Computed values

## bare Mo(110), bis(acetylacetonato)dioxomolybdenum adsorbed, 1.54 nm² cell, gas at 10 Pa
transition-state theory on r2SCAN+rVV10 results
remark: the adsorbed molecule has a nearly broken bond
common logarithm of the fraction of sites occupied by the intact molecule at equilibrium at 250 °C, disregarding reactions: 0.0

## amorphous SiO2 surface with an OH density of 4.1 nm⁻², bis(cyclopentadienyl)ruthenium adsorbed on a full inhibitor layer of acetic acid (bound by AcOH + OH* → C2H3O2* + H2O; 3.4 per nm²), 1.45 nm² cell, gas at 10 Pa
transition-state theory on r2SCAN+rVV10 results
remark: not checked against measurements; one patch of a glass that a learned potential made; the slab has a lower form; with estimated vibrations
common logarithm of the fraction of sites occupied by the intact molecule at equilibrium at 250 °C, disregarding reactions: -6.7